Simulation summary

Crystal  Space group  System  Method  Remark  Result
orthorhombic CdSb  Pbca  (001) surface, 12.8 Å thick film  HSE  doubtful: the step to a band edge, which was taken from another method's bands, may not hold here  ionization potential (IP) 4.81 eV
monoclinic In$_2$SeS  Pm  -  PBE+D3(BJ)  -  directionally averaged hole effective mass (harmonic mean) 0.175 m_e
orthorhombic GeSnO$_4$  Cmmm  (010) surface, 10.0 Å thick film  LDA  -  ionization potential (IP) 7.35 eV
CeAl$_3$  -  (111) slab, ca. 10 Å thick, outermost cerium exchanged for lanthanum  r²SCAN  -  calculated band gap 0.00 eV
CuAu-type LiBi  -  (110) surface, 9.4 Å thick film  GGA-PBEsol  -  vacuum work function 3.78 eV
orthorhombic TiW$_2$  Fmmm  (001) surface, 13.3 Å thick film  GGA-PBEsol  -  electronic density of states near the Fermi level (within about 0.2 eV) 1.018 states/eV per atom
β-Ge3N4  P63/m  neutral Ge vacancy, 28-atom cell  r²SCAN  -  net spin magnetisation per cell 4 μ_B; maximum site-projected spin moment 0.353 μ_B
L12 Ni$_3$Mn  Pm$\bar{3}$m  (111) surface, 4.0 Å thick film  GGA-PBEsol  -  net spin moment 1.39 μB per atom
monoclinic NbWSi$_4$  C2/m  (100) surface, 16.0 Å thick film  GGA-PBEsol  -  E$_{surf}$ 2.37 J/m²
tetragonal GaAl$_4$P$_5$  I$\bar{4}$  (100) surface, 8.6 Å thick film  GGA-PBEsol  -  E$_{surf}$ 1.51 J/m²
monoclinic Ta$_3$GeSi$_5$  C2  Si$_\text{Ta}^{×}$ defect (10-fold site), 27-atom supercell, referenced to the pure elements  rev-vdW-DF2  doubtful: it includes the strain energy of another functional's geometry  E$_{form}$ 4.03 eV
cubic spinel CdIn$_2$O$_4$  -  -  GGA-PBE  doubtful  static dielectric constant ε$_0$ 11.7
orthorhombic CuSn$_3$O$_4$  Pmm2  V$_\text{Cu}^{×}$ defect, 32-atom simulation cell  PBE+D3(BJ)  -  electronic density of states near the Fermi level (within about 0.4 eV) 0.245 states/eV per atom
trigonal MoSi$_4$C$_5$  P3m1  -  AM05  doubtful: it includes the strain energy of another functional's geometry  formation enthalpy -0.01 eV/atom
monoclinic SnGe$_5$N$_8$  Pm  -  GGA-PBEsol  -  static dielectric constant ε$_0$ 11.8
monoclinic Pb$_5$Se$_4$Te  C2/m  Se$_\text{Pb}^{×}$ defect (site 1 of 3), 30-atom supercell, referenced to the pure elements  GGA-PBEsol  -  E$_{form}$ 2.03 eV